Calculated properties

## NH2/NH-terminated β-Si3N4(10-10) (4.5 NH2/nm², 4.5 NH/nm²), etch step (*N)2SiF2 + HF(g) → (*N)SiF3 + *NH (HF breaking the Si-N back bond, with a neighbouring group of the surface as the proton's relay; once the site has reacted with 1 HF), supercell cross-section 1.32 nm²
rev-vdW-DF2//r2SCAN+rVV10 results
remark: r2SCAN+rVV10 missed its lab check on barriers
activation barrier (from the adsorbed state): 1.56 eV
transition-state energy (relative to the separated reactants): 0.67 eV
reverse barrier: 1.61 eV